Calculated properties

When TaAgK$_2$S$_4$(011) surface [Fddd, orthorhombic] (K-terminated, with S beneath) is calculated with r2SCAN+rVV10, the E$_{surf}$ is 0.22 J/m2.

When a S dopant on an O site in HfAs$_8$O$_{18}$ [C2/c, monoclinic] (site 8f at 0.2 0.44 0.56, in the growth that favours it most) is calculated with r2SCAN with HSE06 band edges (remark: further charges may be stable), the midgap formation energy is 3.38 eV.

We ran PBE0 on the Ta-Sc pair (Ta$_{Hf}$–Sc$_{Hf}$) in hafnia [Pca2$_1$, orthorhombic] (remark: some electrons of Sc_Hf–Ta_Hf(-6) may be the host's own; Sc_Hf–Ta_Hf(-6) may not be converged; some electrons of Ta_Hf(-5) may be the host's own; Ta_Hf(-5) may not be converged) and found that its binding energy for (Sc$_{Hf}$-Ta$_{Hf}$)[6-] formed from Sc$_{Hf}$[-] + Ta$_{Hf}$[5-] (isolated defects minus complex) is -0.66 eV.

We ran r2SCAN+rVV10 with HSE06 band edges on a Zn dopant on an In site in indium formate [P6$_3$, hexagonal] (remark: further charges may be stable) and found that its number of unpaired electrons in the 0 charge state is 1 and its number of unpaired electrons in the -1 charge state is 0.00.